When a (10-14)-oriented surface of CaNi(CO3)2 [R-3, no. 148] (top layer O, then O and C, from the bulk band edges) is calculated with r2SCAN+U, the ionization potential (IP) is 6.58 eV.
We ran HSE on a (110)-oriented surface of NdP5 [P2_1/m, no. 11] (top layer half a layer of P, then NdP, from the bulk band edges) (remark: 4f levels left out) and found that its ionization potential (IP) is 4.85 eV.
When the (112) surface of Sr2CuWO6 [I4/m] (ending in half a plane of O over O, from the bulk band edges) is calculated with HSE, the ionization potential (IP) is 7.15 eV.
When the (101) surface of rutile SnO2 [P42/mnm] (ending in O over Sn, from the bulk band edges) is calculated with HSE, the ionization potential (IP) is 8.63 eV. In experiments on SnO2 (P42/mnm), the ionisation energy is 8.6 eV.